r2SCAN+rVV10 shifted to the HSE06 gap gives CsTbMgTe3 in Cmcm a long-wavelength refractive index of 2.42, an electronic dielectric constant of 5.85, an index of refraction n for 589 nm light of 2.66, a Δn(λ → ∞) of 0.130, a refractive-index anisotropy at 589 nm of 0.263 and a lowest photon energy with direct absorption coefficient α_dir ≥ 1 μm⁻¹ of 2.47 eV.
DFT (r2SCAN) gives Y2CoGa4Ge2 in I4/mmm (remark: metallic, and in good metals electrons carry most of the heat) a bulk/shear modulus ratio of 1.58, a longitudinal elastic wave velocity (vl) of 5.07 km/s, a transverse sound velocity of 2.97 km/s, an average speed of sound of 3.29 km/s, a T_Debye of 371 K and a κ_min of 0.88 W/(m K).
r2SCAN+rVV10 gives C20H8O6 in I41md, No. 109 a mean C Bader volume of 9.3 Å³, a mean H Bader volume of 6.0 Å³ and a mean O Bader volume of 17.9 Å³.
r2SCAN+rVV10 predicts that Pb5Ga2Cl12 in C2/m, No. 12 has a mean Pb Bader volume of 24.3 Å³, a mean Ga Bader volume of 20.1 Å³ and a mean Cl Bader volume of 30.1 Å³.
DFT (r2SCAN) predicts that ordered CaZr0.5Ti0.5O3 in P21/c, No. 14 has an EFG Vzz (Ca) of -2.28 ×10²¹ V/m², an asymmetry parameter η of the Ca EFG tensor of 0.11, an absolute value of eQV_zz/h at the calcium nucleus of 2.25 MHz, a Ca NQR frequency ν_NQR (highest line) of 0.481 MHz, an EFG Vzz (Zr) of 1.70 ×10²¹ V/m² and an asymmetry parameter η of the Zr EFG tensor of 0.94.
DFT (r2SCAN) gives BaMg2Ag2Ga2 in R-3m a worst-axis resistivity scaling figure of merit ρ0 × λ of 28.0 ×10⁻¹⁶ Ω m².
DFT (r2SCAN) gives CaLaPd2Zn2 in P-3m1 an unscreened free-carrier plasma energy ħω_p of 4.40 eV, a minimum unscreened ħω_p over polarizations of 3.31 eV, a position of the lowest plasmon resonance of 11.20 eV, a plasmonic quality factor −ε1/ε2 at 633 nm of 0.67, a solar absorptance αs (opaque) of 36 % and a T_lum (film thickness 10 nm) of 39 %.
DFT (r2SCAN) predicts that Nb3O in R-3c, No. 167 has a Re εr at 633 nm wavelength of 3.2 and a dielectric loss factor ε″ at 633 nm wavelength of 29.
DFT (r2SCAN) gives MgSn2O3 in Pnma, No. 62 an avg. Bader charge (Mg) of 1.75 e, an avg. Bader charge (Sn) of 1.30 e and an avg. Bader charge (O) of -1.45 e.
DFT (r2SCAN) predicts that Zr3Co2Rh in Cmmm, No. 65 has a ΔEf of -0.49 eV atom⁻¹.
r2SCAN+rVV10 gives Sr2GeAsP in P21/m, No. 11 a Sr 4d partial density of states at the Fermi level per eV per Sr atom of 0.20, a Ge 4s partial density of states at the Fermi level per eV per Ge atom of 0.077, a Ge 4p partial density of states at the Fermi level per eV per Ge atom of 0.37, an As 4s partial density of states at the Fermi level per eV per As atom of 0.003, an As 4p partial density of states at the Fermi level per eV per As atom of 0.16 and a P 3p partial density of states at the Fermi level per eV per P atom of 0.29.
r2SCAN+rVV10 gives NaHoCl4 in P2/c, No. 13 a me* of 1.80 m0.